DFT results

We ran DFT-r2SCAN on an O vacancy with added F near the interface of SiO2 on Si0.75Ge0.25(001) strained to Si (at a depth of 1.8 Å in amorphous SiO2 from interface 1) (remark: one site in one model; not checked against measurements) and found that its binding energy (positive if bound) relative to interstitial F 5.3 Å into the amorphous SiO2 (Fermi level at mid-gap of Si0.75Ge0.25) is 1.02 eV and its binding energy (positive if bound) relative to interstitial F 5.3 Å into the amorphous SiO2 (Fermi level at the CBM of Si0.75Ge0.25) is 0.78 eV.